DFT results

formula & symmetry & system & theory & remark & shortest vacancy–O distance [Å] & separation between the vacant lattice site and the 2nd closest neighboring oxygen atom [Å] & O–vacancy separation for the 3rd to 4th closest O atoms [Å] & d(vacancy–O) for the 5th–6th closest O [Å] \\
\hline
monoclinic ZrO2 & P21/c & vacancy on Zr's site, charge -4 & HSE06 & a lower structure may have been missed; this charge state may not be the stable one & 2.16 & 2.20 & 2.36 & 2.44 \\